formula, symmetry, theory, calculated smallest direct gap [eV]
cubic MgZrIrIn, "F-43m, cubic", hybrid DFT (HSE06), 1.842
tetragonal PbSr3S4, "P4/mmm, tetragonal", hybrid DFT (HSE06), 1.967